First-principles data

formula; case; method; remark; ΔGPC relative to isolated reactants (T = 25 °C) [kJ mol⁻¹]
acetic acid-induced Si–O scission in SiF₃-OSi(OH)₃ (a cluster mimicking SiO₂) in aqueous medium; 3 further explicit waters, etchant at 1 mol/L, associative path; PBE0-D3(BJ)/SMD//B3LYP-D4; this method missed its lab check; 32.2
HF-mediated Si–Ge bond scission in the SiGe model cluster Si(OH)₃-Ge(SiH₃)₃ in water; 3 further explicit waters, etchant at 1 mol/L, associative path; ωB97M-V/SMD//B3LYP-D4; this method missed its lab check; -90.2
the aqueous cleavage of the Ge-Ge bond of GeH(OH)2-GeH3 (a cluster model of germanium) by HF2⁻ with NH4⁺; 3 further explicit waters, etchant at 1 mol/L, its parts already together, associative path; LC-ωPBE-D3(BJ)/SMD//B3LYP-D4; this method missed its lab check; -1.7
Si-H bond cleavage of cluster SiH₂(CH₃)-H (H-rich SiC or SiCO model) by OH⁻(aq); 3 further explicit waters, etchant at 1 mol/L, associative path; PBE0-D3(BJ)/SMD//B3LYP-D4; this method missed its lab check; -63.8
aqueous oxidation of the Si-P bond of SiH2(OH)-PH2 (a cluster model of phosphorus-doped silicon) by H2SO5; 3 further explicit waters, etchant at 1 mol/L, its parts already together, multistep oxidation; r²SCAN-D4/SMD//B3LYP-D4; this method missed its lab check; -412.7
Si-N cleavage reaction in silicon nitride wet etching by aqueous HF₂⁻ (model cluster Si(OH)₃-NHSiH₃); 4 further explicit waters, etchant at 1 mol/L, associative path; r²SCAN-D4/SMD//B3LYP-D4; this method missed its lab check; -45.7
aqueous-phase reaction of OH⁻ with SiH(SiH₃)₂-SiH₃ (Si cluster model) that breaks the Si-Si bond; 4 further explicit waters, etchant at 1 mol/L, associative path; ωB97M-V/C-PCM//B3LYP-D4; this method missed its lab check; -57.8
hydrolysis of the Si–O bond in SiF₃-OGa(OH)₂(H₂O) (gallium silicate cluster model) by water in aqueous solution; 3 further explicit waters, in pure water, associative path; ωB97M-V/SMD//B3LYP-D4; "this method missed its lab check; includes the metal's uptake of water; the metal may hold too few waters; forms with a further bridge, which can be much lower, were left out"; -4.3
the aqueous cleavage of the Sn-O bond of Sn(OH)3-OSi(OH)3 (a cluster model of a silicate of Sn) by F⁻; 3 further explicit waters, etchant at 1 mol/L, a path on which the metal first binds the new group; PBE0-D3(BJ)/SMD//B3LYP-D4; "this method missed its lab check; includes the metal's uptake of water; the metal may hold too few waters; forms with a further bridge, which can be much lower, were left out"; -48.9
SiH₂(OH)-GeH₃ Si-Ge bond oxidation by peracetic acid (PAA) with HF in water, cluster model of SiGe; 3 further explicit waters, etchant at 1 mol/L, its parts already together, multistep oxidation; LC-ωPBE-D3(BJ)/SMD//B3LYP-D4; this method missed its lab check; -445.5
aqueous Si-Si cleavage reaction between HF and the Si(OH)₃-SiH₂SiH₃ cluster model of silicon; 3 further explicit waters, etchant at 1 mol/L, associative path; DLPNO-CCSD(T)/CBS//B3LYP-D4 plus ωB97M-V/SMD solvation; this method missed its lab check; -108.0
aqueous H₂O₂ etching of the Hf-O bond in a Hf(OH)₃-OAl(OH)₂(H₂O) cluster modelling doped or mixed HfO₂ (O-O bond of H₂O₂ not broken); 3 further explicit waters, etchant at 1 mol/L, a path on which the metal first binds the new group; PBE0-D3(BJ)/SMD//B3LYP-D4; "this method missed its lab check; includes the metal's uptake of water; the metal may hold too few waters; forms with a further bridge, which can be much lower, were left out"; -66.9
aqueous cleavage of the Ge-Ge bond of Ge(OH)2-Ge on an edge of a ten-atom cage cut from germanium and capped with H, as on a (100) face (a cluster model of germanium) by F⁻; 3 further explicit waters, etchant at 1 mol/L, associative path; PBE0-D3(BJ)/SMD//B3LYP-D4; this method missed its lab check; 70.5
aqueous OH⁻ cleaving the Si-Si bond of Si(NH₂)₃-SiH₃ (silicon-rich nitride, cluster model); 3 further explicit waters, etchant at 1 mol/L, associative path; LC-ωPBE-D3(BJ)/SMD//B3LYP-D4; this method missed its lab check; -85.8
the aqueous cleavage of the Ge-O bond of Ge(OH)3-OSiH3 (a cluster model of SiGe's oxide) by oxalic acid; 3 further explicit waters, etchant at 1 mol/L, associative path; LC-ωPBE-D3(BJ)/SMD//B3LYP-D4; this method missed its lab check; 22.2
HF-mediated In–P bond scission in the InP model cluster In(OH)₂(H₂O)-PH₂ in water; 2 further explicit waters, etchant at 1 mol/L, a path on which the metal first binds the new group; ωB97M-V/C-PCM//B3LYP-D4; "this method missed its lab check; includes the metal's uptake of water; the metal may hold too few waters"; -3.3
hydrolysis of the Si–O bond of Si(CH₃)₂(OH)-OH (a low-k organosilicate cluster model) in aqueous solution; 3 further explicit waters, in pure water, associative path; ωB97M-V/C-PCM//B3LYP-D4; this method missed its lab check; 10.1
attack of F⁻(aq) that cleaves the Zr–O linkage in Zr(OSiH₃)₂(OH)–OSiH₃ (a molecular model of zirconium silicate); 3 further explicit waters, etchant at 1 mol/L, a path on which the metal first binds the new group; ωB97M-V/SMD//B3LYP-D4; "this method missed its lab check; includes the metal's uptake of water; the metal may hold too few waters; forms with a further bridge, which can be much lower, were left out"; -29.5
cleavage of the Si–C bond in SiF₃-CH₂Si(OH)₃ (model cluster for SiC or SiCO) by aqueous F⁻; 3 further explicit waters, etchant at 1 mol/L, associative path; LC-ωPBE-D3(BJ)/SMD//B3LYP-D4; this method missed its lab check; -96.7
the aqueous cleavage of the Ge-Ge bond of Ge(OH)3-GeH3 (a cluster model of germanium) by OH⁻ with N(CH3)4⁺; 3 further explicit waters, etchant at 1 mol/L, its parts already together, associative path; r²SCAN-D4/SMD//B3LYP-D4; this method missed its lab check; -6.1
SiH₂(OH)–SbH₂ cluster model of Sb-doped silicon with its Si–Sb bond cleaved by NH₂O⁻ in aqueous solution; 3 further explicit waters, etchant at 1 mol/L, associative path; LC-ωPBE-D3(BJ)/SMD//B3LYP-D4; this method missed its lab check; -75.2
Si–Si bond rupture in aqueous medium with F⁻ as the etching species (silicon represented by the cluster SiH₂(SiH₃)–SiH₃); 6 further explicit waters, etchant at 1 mol/L, associative path; r²SCAN-D4/SMD//B3LYP-D4; this method missed its lab check; -21.2
the aqueous cleavage of the Sn-O bond of Sn(CH3)(OH)2-OSn(OH)2CH3 (a cluster model of a tin-oxo resist) by two HF; 3 further explicit waters, etchant at 1 mol/L, its parts already together, a path on which the metal first binds the new group; LC-ωPBE-D3(BJ)/SMD//B3LYP-D4; "this method missed its lab check; includes the metal's uptake of water; the metal may hold too few waters; forms with a further bridge, which can be much lower, were left out"; -55.9
Si–O bond scission by H₃PO₄(aq) in the SiF₃-OB(OH)₂ cluster model of borosilicate glass; 3 further explicit waters, etchant at 1 mol/L, associative path; ωB97M-V/C-PCM//B3LYP-D4; this method missed its lab check; 8.3